Simulation summary

Calculations on the gas-phase protolysis AlH(CH3)2 + (CH3)2NNH2 → Al(CH3N(CH3)NH)(CH3)2 + H2 with PW6B95-D3(BJ)//ωB97X-D3(BJ) (remark: the same calculation in ωB97M-V missed its lab check on activation energies) yield a Δ‡H at 298 K (singlet PES, referenced to separated reactants) of -4.5 kJ/mol.
Calculations on niobium-site sodium (NaNb) in niobium trialuminide (I4/mmm) (rich limits set by the pure elements or spontaneous vacancies, ignoring other compounds) with optB86b-vdW on r²SCAN geometries (remark: not checked against measurements) yield a solution energy of Na under Nb-rich conditions, relative to bulk Na of 2.99 eV and a solution energy of Na under Al-rich conditions, relative to bulk Na of 1.31 eV.
Calculations on the gas-phase ion-pair formation e⁻ + CuCp(OH2) → Cu(OH2)⁺ + Cp⁻ + e⁻ with CCSD(T)//ωB97X-D3(BJ) (remark: not checked against measurements) yield a 0 K thermochemical limit for the reaction of 7.71 eV.
With r²SCAN with half a core hole, we obtain for an O atom (neighbours Ga at 1.79 Å (which has 4 O), In at 2.00 Å (4 O); 2.5 Å from the defect) at an O vacancy (charge +2; the missing O was bonded to 4 Ga; nearest metals Ga at 2.2 Å, Ga at 2.3 Å, Ga at 3.1 Å, Ga at 3.1 Å and Ga at 3.1 Å) in amorphous indium-gallium oxide (1:5 In:Ga) (remark: such values missed their lab check; a learned potential made the glass; includes a lasting rearrangement of the glass) a shift in the O K-edge absorption threshold with respect to the same atom without the defect of -1.84 eV and an E_centroid(with defect) − E_centroid(without defect) for the same atom's O K-edge absorption of -0.47 eV.
With PBEsol on HSE06 geometries, we obtain for silicon-site iridium (IrSi) in beta-silicon nitride (charge 0, spin 1/2, about Cs symmetry, nucleus: N with 2 Si at 1.69 to 1.71 Å and 1 Ir at 1.97 Å, 1.97 Å from the atom with the most spin, mean of 2 alike) an isotropic hyperfine parameter A_iso of ¹⁴N of 3.92 MHz, a ¹⁴N anisotropic hyperfine constant b (A∥ = a + 2b) of 4.78 MHz, a quadrupolar coupling constant C_Q for nitrogen-14 of -2.48 MHz and a Voronoi atomic spin population ρ of 0.096 electrons.
Calculations on a freestanding 0.7 nm thick membrane with (0001) surface orientation, made of titanium (P63/mmc) (3 atomic layers) with PBEsol on rescaled r²SCAN geometries (remark: functionals differ widely on its moments) yield a maximum atomic magnetic moment of 0.44 μB, a minimum local magnetic moment (negative if antiparallel to the largest) of -0.10 μB and a Σμ_i over all atoms in the 3-atom cell of 0.78 μB.
With HSE06 on r²SCAN geometries, we obtain for an O atom (bonded to 4 Zn; 3.79 Å from the defect) at interstitial H (charge +1; as a hydroxyl; nearest metals Zn at 2.3 Å, Zn at 2.4 Å, Zn at 2.8 Å, Zn at 2.8 Å and Zn at 2.8 Å) in amorphous In-Zn oxide (In:Zn = 1:5) (remark: such values missed their lab check; a learned potential made the glass) a ¹⁷O NMR quadrupolar coupling parameter C_Q of 1.98 MHz.
Calculations on a Ga atom (neighbours O at 1.90, 1.91, 1.92, 1.94 and 2.16 Å; nearest metal Zn at 2.75 Å; 4.41 Å from the defect) at an O vacancy (charge +1; the missing O was bonded to 1 Ga and 3 Zn; nearest metals Ga at 1.7 Å, Zn at 2.0 Å, Zn at 2.6 Å, Zn at 2.8 Å and Ga at 3.2 Å) in amorphous gallium-zinc oxide (1:5 Ga:Zn) with HSE06 on r²SCAN geometries (remark: a learned potential made the glass; this form is never the stable one in HSE06) yield a s contribution to the local spin moment in the PAW sphere of 0.001 electrons, a p spin population ρ_p inside the atom's PAW sphere of 0.002 electrons and a d component of the site-projected spin magnetisation (PAW sphere) of 0.001 electrons.